Formula  Space group  Theory  Remark  ΔE_mix vs. Fm-3m LiCl and Fm-3m LiI [meV per atom]
Li₄ICl₃  Pm-3m, no. 221  r2SCAN  doubtful: the cell and its end members may not have kept one structure  73.64
Li₂ICl  P4/mmm, no. 123  PBE  doubtful: it includes the strain energy of another functional's geometry  77.45